Within r2SCAN, Ba2YCu3O6F in Pmmm is found to have an electron effective mass of 0.96 m_e.
Within r2SCAN, Sc2NiPdSb2 in Pm is found to have an electron effective mass of 0.88 m_e.
KAgFe2Br8 in P-3 was studied in r²SCAN+U+rVV10, where its electron effective mass equals 17.00 m_e.
Rb3UO4 in Cmmm was studied in r²SCAN+U, where its electron effective mass equals 0.85 m_e.